Calculated properties

InGaZnO4 [P2/m], Ga monovacancy (VGa), cation-ordered cell, M = 1 μB at charge -2, M = 0 μB at charge -3 by DD-r2SCAN (remark: one charge is never the lowest (negative U); the same atoms are lower as another defect) → (2−/3−) defect level above the top of the valence band 2.31 eV, (2−/3−) defect level below the bottom of the conduction band 1.78 eV
alpha-cristobalite SiO2 (101) surface, single silanol coverage 4.9 /nm², reaction O-SiMe3* + O3 → O-SiMe2(CH2-OOOH)* (oxidant's insertion; following O-H* + SiMe3(NMe2) → O-SiMe3* + HNMe2; the grafted Si is bonded to one O of the surface), slab model with a 1.63 nm² lateral cell by transition-state theory on r2SCAN+rVV10 (remark: not checked against measurements; a spin crossing wasn't calculated; one determinant describes ozone poorly) → log10 of the reaction rate per free site in s⁻¹ from the gas at 1 Torr and 100 °C -0.2, log10 of the reaction rate per free site in s⁻¹ from the gas at 1 Torr and 200 °C 0.4, log10 of the reaction rate per free site in s⁻¹ from the gas at 1 Torr and 300 °C 0.8, log10 of the reaction rate per free site in s⁻¹ from the gas at 1 Torr and 400 °C 1.1, log10(k/s⁻¹) from the adsorbed state at 100 °C 5.6, log10(k/s⁻¹) from the adsorbed state at 200 °C 7.0
rearranged form of bare monoclinic HfO2(001), after replacing 11.4 O per nm² by S, periodic surface cell, 1.05 nm² in area by RPBE//r2SCAN+rVV10 (remark: a rebuilt layer, which a real surface needn't reach) → vacuum level offset between the modified and unmodified surfaces (modified minus unmodified), referenced to the bulk-like region of the slab 0.42 eV
SiCl4 on the (0001) surface of ruthenium by detailed balance with unit sticking on rev-vdW-DF2 (remark: this method missed its lab check on binding energies) → common logarithm of the desorption rate coefficient k_des in s⁻¹ at 200 °C 10.0, common logarithm of the desorption rate coefficient k_des in s⁻¹ at 300 °C 10.9, common logarithm of the desorption rate coefficient k_des in s⁻¹ at 400 °C 11.6